Computed values

- one Mo atom on free-standing monolayer 1H-MoS2 with a vacancy of one Mo and three of its S neighbours (cut from the upper face), at the transition state for passing through: r2SCAN+rVV10 (remark: a lower path may be missing) z (mid-plane of the sheet = 0) 0.42 Å, Bader charge on the Mo atom 0.87 e, μ_Mo (Hirshfeld) 0.00 Bohr magnetons, net spin moment 0 Bohr magnetons, d_min(Mo–S) 2.33 Å, shortest Mo-Mo separation 2.52 Å
- single Bi atom on free-standing monolayer 1H-MoS₂ with one S of the top layer substituted by O, saddle-point geometry for through-sheet diffusion: r2SCAN+rVV10 z (mid-plane of the sheet = 0) -0.76 Å, Bader charge on the Bi atom 0.93 e, μ_Bi (Hirshfeld) 0.09 Bohr magnetons, net spin moment 1 Bohr magnetons, d_min(Bi–O) 2.22 Å, d_min(Bi–S) 2.44 Å
- one Co atom on free-standing monolayer 1T-PtSe2 with one Pt vacancy, at the transition state for passing through: r2SCAN+rVV10 z (mid-plane of the sheet = 0) 2.67 Å, Bader charge on the Co atom 0.55 e, d_min(Co–Se) 2.25 Å, distortion energy of the sheet 0.20 eV
- single Au atom on free-standing monolayer 1H-MoTe₂ with one Te of the top layer substituted by O, relaxed adsorption geometry, approach from above: r2SCAN+rVV10 (remark: this method missed its lab check) z (mid-plane of the sheet = 0) 3.69 Å
- one Al atom on free-standing monolayer 1H-MoS2 with a vacancy of one Mo and three of its S neighbours (cut from the upper face), at the transition state for passing through: r2SCAN+rVV10 (remark: the top is a crossing of two electronic states) z (mid-plane of the sheet = 0) -1.03 Å, Bader charge on the Al atom 1.87 e, μ_Al (Hirshfeld) 0.02 Bohr magnetons, net spin moment 1 Bohr magnetons, d_min(Al–S) 2.27 Å, d_min(Al–Mo) 2.69 Å
- one Cr atom on suspended single-layer 1H-MoSe₂ with a vacancy cluster of one Mo plus three nearest-neighbour Se atoms, cut from the top face, saddle-point geometry for through-sheet diffusion: r2SCAN+rVV10 z (mid-plane of the sheet = 0) -0.15 Å, Bader charge on the Cr atom 0.81 e, μ_Cr (Hirshfeld) 3.04 Bohr magnetons, net spin moment 2 Bohr magnetons, d_min(Cr–Se) 2.31 Å, d_min(Cr–Mo) 2.65 Å
- Bi single atom + 2 V_Se (adjacent, both top layer) in free-standing 1H-WSe₂ monolayer, adsorbed state for incidence from below: r2SCAN+rVV10 (remark: this method missed its lab check) z (mid-plane of the sheet = 0) -4.88 Å
- Cu single atom + V_Se(top) in free-standing GaSe monolayer, adsorbed state for incidence from below: r2SCAN+rVV10 (remark: this method missed its lab check) z (mid-plane of the sheet = 0) -2.18 Å
- one Fe atom on free-standing monolayer 1H-MoTe2 with O in place of one Te of the upper face, where it lands from above: r2SCAN+rVV10 (remark: this method missed its lab check) z (mid-plane of the sheet = 0) 2.64 Å
- Hf/h-BN free-standing monolayer with a pentagon-heptagon grain boundary, tilt angle 21.8°, homoelemental B-B bonds (one Hf atom), relaxed adsorption geometry, approach from above: r2SCAN+rVV10 (remark: this method missed its lab check) z (mid-plane of the sheet = 0) 1.70 Å
- single Li atom on a freestanding h-BN sheet, one layer thick, with one N atom removed, relaxed adsorption geometry, approach from above: r2SCAN+rVV10 (remark: this method missed its lab check) z (mid-plane of the sheet = 0) 1.77 Å
- one K atom on free-standing monolayer GaS with one S vacancy in the upper face, at the transition state for passing through: r2SCAN+rVV10 z (mid-plane of the sheet = 0) -2.43 Å, Bader charge on the K atom 0.78 e, μ_K (Hirshfeld) 0.04 Bohr magnetons, net spin moment 1 Bohr magnetons, d_min(K–S) 2.73 Å, distortion energy of the sheet 4.72 eV
- single Sn atom on freestanding 1H-NbS₂ monolayer with one S vacancy in the top S layer, relaxed adsorption geometry, approach from above: rev-vdW-DF2 (remark: the same calculation in r2SCAN+rVV10 missed its lab check) z (mid-plane of the sheet = 0) 2.60 Å
- one Co atom on free-standing monolayer 1H-WS2 with O in place of one S of the upper face, where it lands from above: r2SCAN+rVV10 (remark: this method missed its lab check) z (mid-plane of the sheet = 0) 2.42 Å
- one Sn atom on suspended single-layer 1H-WSe₂ with a vacancy cluster of one W plus three nearest-neighbour Se atoms, cut from the top face, relaxed adsorption geometry, approach from above: r2SCAN+rVV10 (remark: this method missed its lab check) z (mid-plane of the sheet = 0) 2.13 Å
- Rh single atom + 2 V_S (adjacent, both top layer) in free-standing 1H-MoS₂ monolayer, relaxed adsorption geometry, approach from above: r2SCAN+rVV10 (remark: this method missed its lab check) z (mid-plane of the sheet = 0) 1.89 Å